When an Mo atom inserted into amorphous Ge2As3Se5 (charge +3, Fermi level at mid-gap, mean over cells' lowest sites) is calculated with PBEsol on r2SCAN geometries (remark: not checked against measurements; a learned potential made the glass; the guest binds to a flaw of the glass in some cells; this method may prefer other sites), the solution energy referenced to bulk Mo is 1.94 eV and the formation energy with μ_Mo set to the energy of an isolated Mo atom is -5.18 eV. When interstitial Ge in TaN (P-62m) is calculated with PBEsol on r2SCAN geometries (remark: not checked against measurements; may not be converged with the cell's size; it pushes an atom of N off its site), the solution energy of Ge relative to bulk Ge is 7.43 eV.